Computed values

Compound  Space group  Case  Theory  Remark  Result
CoPdSi₄  P4/mmm, #123  -  PET-OMat-S (machine-learned potential)  -  volume per atom 14 A^3/atom
HfCrAl6  P4/mmm  -  r²SCAN  -  electronic density of states near the Fermi level (within about 0.2 eV) 0.312 states/eV per atom; degree of spin polarisation around EF -23.78 %; maximum local spin moment 2.871 Bohr magnetons
MoNTa  P4/nmm, #129  -  PET-OMat-S (machine-learned potential)  -  shear modulus (VRH average) 158.0 GPa; aggregate Young's modulus Y (VRH) 403.6 GPa; c11 507.5 GPa; c12 247.1 GPa; c13 174.6 GPa; c33 514.8 GPa
GaIn₆N₇  R3, #146  [11̄00] axis strained uniaxially by +2.4%  r²SCAN  -  unit-cell edge length c 8.508 angstrom; theoretical density 6.727 g/cm³; average nearest-neighbor distance 2.094 angstrom; smallest first-neighbour distance of gallium 1.974 angstrom; longest Ga bond length in the first coordination shell 1.991 angstrom; average Poisson strain -0.746 %
AsF₅Fr₂O  I4mm, #107  under an applied pressure of 1.5 GPa  r²SCAN  doubtful  directionally averaged hole effective mass (harmonic mean) 2.312 mₑ
Ba₂CdZn  Imm2, #44  -  LDA  doubtful: it relaxed to a cell whose proportions differ from the given one's by over 8%  volume per atom 30 A^3/atom
AgAl₅BaNi  C2/m, #12  -  GGA-PBEsol  -  volume per atom 19 A^3/atom
CuGe₄MnSc₂  Amm2, #38  -  r²SCAN  -  magnetization M 0.3 μB/atom